Computed values

formula, symmetry, system, method, remark, formation energy [eV]
Ga4Al3N5P2, Cm, "neutral N-site vacancy (site 5 of 5), 28-atom cell, chemical potentials of the pure elements", r2SCAN+D4, doubtful: it includes the strain energy of another functional's geometry, 3.72